Calculated properties

| Crystal | Space group | Theory | Bulk modulus [GPa] |
|---|---|---|---|
| Sc2AlGaSiO8 | Cm | SevenNet-0 (machine-learned potential) | 151 |
| CdZnGe$_2$O$_6$ | R3 | MACE-MPA-0 (machine-learned potential) | 75 |
| Cu$_2$AgTeS$_3$Cl | Cm | PET-OMat-S+D3(BJ) (machine-learned potential) | 55 |
| VW$_2$Ge$_6$ | C2/m | MACE-MPA-0 (machine-learned potential) | 152 |